| formula | system | functional | remark | mean Zn 2p core-level binding-energy shift over 7 Zn sites (relative to the Zn mean in the defect-free film) [eV] | minimum Zn 2p core-level binding-energy shift over 7 Zn sites (relative to the Zn mean in the defect-free film) [eV] | shift in Zn 2p core-electron binding energy (ΔCEBE) from the Zn average of the film without defects, maximum of 7 zinc sites [eV] | 1σ spread of the Zn 2p core-level binding-energy shift over 7 sites where that atom is Zn [eV] | ΔEB(Zn 2p) relative to the Zn average in the defect-free film (mean of the 4 sites coordinated to 2 O) [eV] | ΔEB(Zn 2p) relative to the Zn average in the defect-free film (mean of the 3 sites coordinated to 3 O) [eV] |
|---|---|---|---|---|---|---|---|---|---|
| low-density a-InGaZnO₄ model with ρ = 4.75 g·cm⁻³ | metal with a share of the trapped electrons at an O vacancy (charge 0) | r2SCAN ΔSCF | not checked against measurements; a learned potential made the glass; most sites include a lasting rearrangement of the glass | -0.02 | -0.74 | 0.50 | 0.42 | 0.22 | -0.34 |